- Pm3̄m VRh₃(100) contact to Fm3̄m CaS(100): r²SCAN+rVV10 with HSE06 band edges (remark: this method failed a lab check: a barrier's change between two metals on one substrate) n-type Schottky barrier 0.393 eV, p-type Schottky barrier 3.00 eV
- Fdd2 Sr3As4(110) on Fddd SrN6(001): r²SCAN+rVV10 with HSE06 band edges valence band step from SrN₆ to Sr₃As₄ 2.83 eV, conduction band step from SrN₆ to Sr₃As₄ -0.954 eV